Simulation summary

ordered Ga₀.₅Al₁.₅O₃ [R-3], Mg_Al defect, on the 6c site with fractional coordinates (0, 0, 0.43) by r2SCAN with HSE06 band edges (remark: further charges may be stable) => zero-phonon line energy E_ZPL for capture of an electron by the defect with charge 0 5.36 eV, lattice relaxation energy for electron capture by the 0 charge state 1.41 eV, average phonon energy for electron capture in charge state 0 69 meV, Huang–Rhys factor S (lower bound, electron capture, q = 0) 20.4, classical nonradiative multiphonon (NMP) barrier for electron capture in charge state 0 2.77 eV, Eem (radiative e⁻ capture, initial charge 0) 3.95 eV
gallium(III) phosphide, Si_Ga defect by r2SCAN with HSE06 band edges => ZPL energy for hole capture by the 0 charge state 2.01 eV, Franck–Condon relaxation energy on hole trapping by the 0 charge state 0.17 eV, average vibrational quantum for hole capture by a center of charge 0 37 meV, lower bound on the electron–phonon coupling strength (Huang–Rhys S) for hole capture at defect charge 0 4.5, classical NMP hole-capture barrier (initial charge state 0) 5.03 eV, emission maximum assuming radiative hole capture by a center of charge 0 1.84 eV
ordered In₀.₅Al₀.₅N [I-42d], N_In defect by r2SCAN with HSE06 band edges => ZPL energy for hole capture by the 0 charge state 1.54 eV, Franck–Condon relaxation energy on hole trapping by the 0 charge state 0.47 eV, average vibrational quantum for hole capture by a center of charge 0 67 meV, classical NMP hole-capture barrier (initial charge state 0) 0.61 eV, emission maximum assuming radiative hole capture by a center of charge 0 1.07 eV, photoluminescence linewidth at 300 K for recombination of a valence-band hole with the defect in charge state 0 0.45 eV
barium pentatitanate [P2₁/c], Baᵢ defect by hybrid DFT (HSE06) => ZPL energy for hole capture by the +1 charge state 3.69 eV, Franck–Condon relaxation energy on hole trapping by the +1 charge state 1.02 eV, average vibrational quantum for hole capture by a center of charge +1 82 meV, lower bound on the electron–phonon coupling strength (Huang–Rhys S) for hole capture at defect charge +1 12.4, classical NMP hole-capture barrier (initial charge state +1) 1.74 eV, emission maximum assuming radiative hole capture by a center of charge +1 2.67 eV
β-strontium cyanamide, Na_Sr defect by r2SCAN with HSE06 band edges (remark: further charges may be stable) => zero-phonon line energy E_ZPL for capture of an electron by the defect with charge 0 3.27 eV, lattice relaxation energy for electron capture by the 0 charge state 0.81 eV, average phonon energy for electron capture in charge state 0 49 meV, Huang–Rhys factor S (lower bound, electron capture, q = 0) 16.7, classical nonradiative multiphonon (NMP) barrier for electron capture in charge state 0 1.87 eV, Eem (radiative e⁻ capture, initial charge 0) 2.46 eV
Zn₂SrAs₂ [P-3m1], Zn_Sr defect by r2SCAN with HSE06 band edges (remark: further charges may be stable) => ZPL energy for hole capture by the -2 charge state 0.99 eV, Franck–Condon relaxation energy on hole trapping by the -2 charge state 0.19 eV, average vibrational quantum for hole capture by a center of charge -2 16 meV, lower bound on the electron–phonon coupling strength (Huang–Rhys S) for hole capture at defect charge -2 11.8, classical NMP hole-capture barrier (initial charge state -2) 0.86 eV, emission maximum assuming radiative hole capture by a center of charge -2 0.80 eV
V2O5 [Pnma], interstitial Li by r2SCAN+rVV10 with HSE06 band edges (remark: further charges may be stable) => ZPL energy for hole capture by the 0 charge state 3.07 eV, Franck–Condon relaxation energy on hole trapping by the 0 charge state 0.38 eV, average vibrational quantum for hole capture by a center of charge 0 77 meV, lower bound on the electron–phonon coupling strength (Huang–Rhys S) for hole capture at defect charge 0 5.0, classical NMP hole-capture barrier (initial charge state 0) 4.72 eV, emission maximum assuming radiative hole capture by a center of charge 0 2.69 eV
BaZn3V2O8(OH)2 [R-3m], H vacancy by r2SCAN with HSE06 band edges (remark: further charges may be stable; By its imaginary polar vibration the perfect crystal would distort at 0 K, and these numbers are for the undistorted form) => zero-phonon line energy E_ZPL for capture of an electron by the defect with charge 0 3.47 eV, lattice relaxation energy for electron capture by the 0 charge state 0.61 eV, average phonon energy for electron capture in charge state 0 74 meV, Huang–Rhys factor S (lower bound, electron capture, q = 0) 8.3, classical nonradiative multiphonon (NMP) barrier for electron capture in charge state 0 3.33 eV, Eem (radiative e⁻ capture, initial charge 0) 2.86 eV
corundum-type gallia, V_Ga defect by hybrid DFT (HSE06) => zero-phonon line energy E_ZPL for capture of an electron by the defect with charge -2 2.65 eV, lattice relaxation energy for electron capture by the -2 charge state 1.35 eV, average phonon energy for electron capture in charge state -2 58 meV, Huang–Rhys factor S (lower bound, electron capture, q = -2) 23.1, classical nonradiative multiphonon (NMP) barrier for electron capture in charge state -2 0.32 eV, Eem (radiative e⁻ capture, initial charge -2) 1.30 eV
Mg₃TeSe₂ [Cc], Seᵢ defect by r2SCAN+rVV10 with HSE06 band edges => ZPL energy for hole capture by the -2 charge state 2.48 eV, Franck–Condon relaxation energy on hole trapping by the -2 charge state 0.67 eV, average vibrational quantum for hole capture by a center of charge -2 22 meV, lower bound on the electron–phonon coupling strength (Huang–Rhys S) for hole capture at defect charge -2 29.9, classical NMP hole-capture barrier (initial charge state -2) 1.23 eV, emission maximum assuming radiative hole capture by a center of charge -2 1.81 eV
BaZnBO₃F [P-6], V_Zn defect by r2SCAN with HSE06 band edges => zero-phonon line energy E_ZPL for capture of an electron by the defect with charge -1 2.95 eV, lattice relaxation energy for electron capture by the -1 charge state 1.38 eV, average phonon energy for electron capture in charge state -1 85 meV, Huang–Rhys factor S (lower bound, electron capture, q = -1) 16.3, classical nonradiative multiphonon (NMP) barrier for electron capture in charge state -1 0.44 eV, Eem (radiative e⁻ capture, initial charge -1) 1.56 eV
CuAlS2 [P-4m2], Al on S's site by r2SCAN with HSE06 band edges => zero-phonon line energy E_ZPL for capture of an electron by the defect with charge +1 1.62 eV, lattice relaxation energy for electron capture by the +1 charge state 0.25 eV, average phonon energy for electron capture in charge state +1 33 meV, Huang–Rhys factor S (lower bound, electron capture, q = +1) 7.4, classical nonradiative multiphonon (NMP) barrier for electron capture in charge state +1 1.93 eV, Eem (radiative e⁻ capture, initial charge +1) 1.38 eV